[HSE06 hybrid DFT] Ag2Al5 (No. 12): mean atomic volume = 16.9 Å³ per atom